Simulation summary

formula & symmetry & theory & mh* (harmonic average over directions) [m0] & GH [GPa] & VRH-averaged elastic modulus E [GPa] & mixing enthalpy with respect to Cmmm Ba4SeTe3 and Cmmm Sr4SeTe3 [meV/atom] & Poisson's ratio (Voigt–Reuss–Hill average) & longitudinal wave speed cL in a polycrystal [km s⁻¹] \\
\hline
Ba3SrSeTe3 & Amm2 & r²SCAN & 0.439 & 19.86 & 49.68 & 13.59 & 0.251 & 3.489 \\